With HSE06@PBE, we obtain for a (010) film of InI (about 12 Å thick, with Na for the outermost In) a calculated minimum direct band gap of 1.908 eV. With DFT (PBE), we obtain for an atomically thin sheet of NbWTe₄ (No. 8) (1 layer) an E_vac − E_F of 4.92 eV. With DFT (PBEsol), we obtain for a neutral Cr interstitial in AuCrV2O7 (C2) (33-atom cell) a M_tot per cell of 15 Bohr magnetons and a highest spin moment of any atom of 2.416 Bohr magnetons. With r²SCAN+rVV10, we obtain for AuH₄CoO₄ (No. 2) a highest spin moment of any atom of 1.885 Bohr magnetons.